At the r2SCAN level, ScCrO3 (P4mm) (at 6 GPa) shows a net magnetization of 0.6 μB per atom.

At the PBE level, LiMgNdHg (F-43m) (remark: not the ground state) shows a net magnetization of 1.0 μB per atom.

At the PBEsol level, the manganese phosphide MnP (P6<sub>3</sub>/mmc) (remark: not the ground state; doubtful: it relaxed to a cell whose proportions differ from the given one's by over 8%) shows a net magnetization of 0.6 μB per atom. Measurements on MnP (Pnma) find a saturation moment per atom of 0.6 μB.

At the PBE+D2 level, L10 FeCo (at 7.5 GPa) shows a net magnetization of 2.2 μB per atom. When FeCo (CuZn type, Pm-3m) at ambient pressure is measured, the saturation moment per atom is 2.35 μB (0 K, ordered state).